Calculated properties

Crystal; Space group; System; Method; Bulk resistivity at room temperature [uOhm cm]
tetragonal SnV3; P4/mmm, No. 123; -; DFT-r2SCAN; 43
tetragonal Zn4Ag2Rh; I4/mmm, No. 139; -; DFT-PBEsol; 18
orthorhombic AlY2Si2; Immm, No. 71; -; DFT-PBEsol; 25
tetragonal Al5Pd4Ni; P4/mmm, No. 123; -; DFT-r2SCAN; 8
orthorhombic ordered Zr0.25Hf0.75C; Cmmm, No. 65; using the ZrTa3C4 cell parameters; DFT-PBEsol; 10
cubic PtMgTe; F-43m, No. 216; -; DFT-PBEsol; 29
cubic Cu4PtLa; F-43m, No. 216; -; DFT-r2SCAN; 34
trigonal NbTaHfC3; P3m1, No. 156; under biaxial strain of +1.2% in the (11-20) plane; DFT-r2SCAN; 28